dimerized Si(100)-(2×1) with one terminal Si-Cl bond per dimer atom, etch step (*Ge)(*Si)SiCl2 + Cl2(g) → (*Ge)SiCl3 + *SiCl (Cl2 breaking the Si-Si back bond; once the site has reacted with 1 Cl2; Ge in place of one of the site's Si neighbours), supercell cross-section 1.18 nm² by r²SCAN+rVV10 (remark: includes the strain of a crowded layer) -> new Si-Cl bond length in the product, shorter of two 2.03 Å, length of the longer of the two newly formed Si-Cl bonds in the product 2.13 Å
(10-10) α-quartz SiO2 bearing 7.6 vicinal OH groups per nm², etch step (*O)3SiF + Cl2(g) → (*O)2SiClF + *OCl (Cl2 breaking the Si-O back bond), supercell cross-section 1.31 nm² by r²SCAN+rVV10 (remark: the reference surface relaxed to a lower form) -> final-state length of the newly formed Si–Cl bond 2.04 Å, final-state length of the newly formed O–Cl bond 1.70 Å